Simulation summary

FeCuC$_{5}$N$_{6}$O [I4mm] was studied in r2SCAN, where its photon energy at which the absorption coefficient reaches 10 μm⁻¹ equals 3.144 eV, its R(589 nm) equals 9.624 %, its n at 589 nm equals 1.899, its absorption index k at 589 nm equals 0.011, its n at 193 nm equals 1.957 and its absorption index k at 193 nm equals 0.416.
CaAgAs$_{2}$ (calcium silver arsenide) [P4/nmm] was studied in r2SCAN (remark: doubtful: it relaxed to a cell whose proportions differ from the given one's by over 8%), where its average volume per atom equals 21.7 Å^3/atom.
the Ni-Pt-Cu compound Ni$_{3}$Pt$_{4}$Cu [P4/mmm] (at 10 GPa) was studied in CHGNet 0.3.0 (machine-learned potential), where its average volume per atom equals 12.9 Å^3/atom.
the Sc-Ag-Cd compound ScAgCd$_{2}$ [Fm$\bar{3}$m] was studied in PBEsol, where its average volume per atom equals 19.1 Å^3/atom.
Within EAM (force field), Cu4Al3 [C2/m] (remark: without LO-TO splitting) is found to have a highest Γ-point phonon frequency of 381 cm-1.
Hf2NbGe2 [P4/mbm] was studied in PBEsol, where its average volume per atom equals 17.6 Å^3/atom.
Within PBEsol+SOC, PtNi4 [I4/m] is found to have a theoretical bandgap energy of 0.00 eV.
Ta$_{2}$PtSi$_{2}$ (tantalum platinum silicide) [Immm] (on the lattice of Zr2PtSi2) was studied in PBEsol, where its bulk modulus B equals 140 GPa.
Within rigid-ion Morse (force field), BaCaAl2O5 [Cm] is found to have a lowest optical-branch frequency at the BZ center (negative for an imaginary mode) of -114.9 cm-1.
CsNbCl$_{6}$ (cesium niobium chloride) [F$\bar{4}$3m] was studied in LDA, where its theoretical bandgap energy equals 1.88 eV.
Within GAM, In$_{4}$GaSb$_{2}$As$_{3}$ [Cm] (-1% biaxial strain in the (100) plane) is found to have an average volume per atom of 32.1 Å^3/atom.
Within BEEF-vdW, the Nb-Co-Al compound NbCoAl$_{5}$ [P4/mmm] is found to have a DOS near E$_{F}$ (about ±0.2 eV) of 0.502 states/eV per atom.
Within PBEsol, CaSi$_{2}$O$_{5}$ [Cmcm] is found to have a theoretical bandgap energy of 4.45 eV.
Within PBEsol, Lu$_{2}$SSe$_{2}$ [C2/m] (C2/m order) (remark: doubtful: it relaxed to a cell whose proportions differ from the given one's by over 8%) is found to have a reciprocal of the direction-averaged inverse hole effective mass of 0.338 mₑ and a relative energy E$_{rel}$ (reference: Immm ordering) of -13.41 meV per atom.
COS [R3m] (-1% biaxial strain in the (10-10) plane) was studied in r2SCAN+D3(BJ), where its E$_{strained}$ − E$_{unstrained}$ equals 0.278 meV per atom and its mean biaxial stress (tension positive) equals -0.223 GPa.
Within r2SCAN, MgCd2Cu2O5 [Cm] (remark: not the ground state) is found to have an average volume per atom of 12.5 Å^3/atom.
Nb3CuFe2 [P4/mmm] was studied in SevenNet-l3i5 (machine-learned potential) (remark: doubtful: it relaxed to a cell whose proportions differ from the given one's by over 8%), where its average volume per atom equals 14.9 Å^3/atom.
Within DD-PBE0, K$_{2}$LaNb$_{5}$O$_{15}$ (potassium lanthanum niobium oxide) [P4/mbm] (-1.2% biaxial strain in the (001) plane) is found to have a theoretical minimum vertical band gap of 3.848 eV.
Within MACE-MPA-0 (machine-learned potential), Sc3AlO [Pm-3m] (+1.5% biaxial strain in the (111) plane) is found to have an E$_{strained}$ − E$_{unstrained}$ of 4.875 meV per atom and a mean biaxial stress (tension positive) of 2.989 GPa.
the Hf-Cd compound HfCd [P4/nmm] was studied in HSE06, where its theoretical bandgap energy equals 0.00 eV.
Within r2SCAN, AgNi$_{2}$InSb (silver nickel indium antimonide) [P3m1] is found to have a bulk modulus B of 115 GPa.
Within PBEsol, BaFeCoP$_{2}$ (barium iron cobalt phosphide) [C2] is found to have an average volume per atom of 17.1 Å^3/atom.
LuInPbCl6 [P312] was studied in WC, where its theoretical minimum vertical band gap equals 3.763 eV.
the Au-Cu-Sn compound AuCu$_{2}$Sn$_{4}$ [R$\bar{3}$m] was studied in PET-OMat-S (machine-learned potential), where its average volume per atom equals 22.0 Å^3/atom.